Calculated properties

## BiInTe2 in R3m, (01-12) surface, Te-terminated, with Bi, Te and In beneath
r2SCAN+rVV10 results
work function Φ: 4.45 eV

## C40 TaGe2 in P6422, (10-10) surface, ending in 2 Ge over Ge
r2SCAN results
work function Φ: 4.68 eV

## WMnB in Pnma, (210) surface, B-terminated, with W beneath
r2SCAN results
work function Φ: 4.83 eV

## TbCu4Ag in F-43m, (100) surface, terminated by a half-occupied layer of Cu, with Tb beneath
r2SCAN results
work function Φ: 3.62 eV

## B33 HfNi in Cmcm, (010) surface, ending in Hf over Ni
r2SCAN results
work function Φ: 3.97 eV

## Hf3Mn2Ga6 in Pmmn, (010) surface, Ga-terminated, with Hf beneath
r2SCAN results
work function Φ: 4.40 eV

## La3MgBi5 in P6_3/mcm, (10-10) surface, La-terminated, with Bi beneath
r2SCAN+rVV10 results
work function Φ: 3.90 eV

## SrAg2GeSi in I4mm, (001) surface, terminated by a half-occupied layer of Ge, with Sr beneath
r2SCAN results
work function Φ: 3.67 eV

## Ti6PdSb in Pm-3, (110) surface, terminated by 2 Ti, with 2 Ti and 2 Ti beneath
r2SCAN results
work function Φ: 3.37 eV

## Sc2CrB6 in Pbam, (010) surface, terminated by a half-occupied layer of B, with a half-occupied layer of B and B beneath
r2SCAN results
work function Φ: 4.41 eV

## Sc5ZrIn6 in Immm, (100) surface, Sc5ZrIn6-terminated, with Sc5ZrIn6 beneath
r2SCAN results
work function Φ: 3.84 eV

## ZnGeAs2 in R3m, (0001) surface, ending in Zn over As
r2SCAN results
work function Φ: 3.37 eV

## Co2B in I4/mcm, (110) surface, Co-terminated, with 2 B beneath
r2SCAN results
work function Φ: 4.39 eV

## LuNi2Si2 in I4/mmm, (001) surface, terminated by a half-occupied layer of Lu, with Si beneath
r2SCAN results
work function Φ: 3.09 eV

## ThAu2 in P6/mmm, (10-10) surface, terminated by a half-occupied layer of Au, with Th beneath
r2SCAN results
work function Φ: 3.91 eV

## BaSn2 in P-3m1, (0001) surface, terminated by a half-occupied layer of Ba, with Sn beneath
r2SCAN results
work function Φ: 1.52 eV

## spinel Ni3O4, (100) surface, Ni2O4-terminated, with Ni beneath
r2SCAN results
work function Φ: 5.86 eV

## BaAu2SbAs in P2_1/m, (100) surface, Au-terminated, with BaAuAs beneath
r2SCAN+rVV10 results
work function Φ: 3.98 eV

## YRu3Si2 in P6/mmm, (0001) surface, YSi2-terminated, with 3 Ru beneath
r2SCAN results
work function Φ: 4.12 eV

## Mn2CoAl in F-43m, (111) surface, Mn-terminated, with Al beneath
r2SCAN results
work function Φ: 3.25 eV

## V4CP2 in P-62m, (11-20) surface, terminated by 2 P, with 2 V beneath
r2SCAN results
work function Φ: 4.18 eV

## CaMn4Al8 in I4/mmm, (100) surface, Al-terminated, with Al and 4 Mn beneath
r2SCAN results
work function Φ: 4.42 eV

## Ag3SnSe2S2 in C2, (001) surface, Ag-terminated, with Se beneath
r2SCAN+rVV10 results
work function Φ: 5.52 eV

## monophosphate tungsten bronze W4O10(PO4), (001) surface, O-terminated, with WO, O, O and W beneath
r2SCAN results
work function Φ: 6.30 eV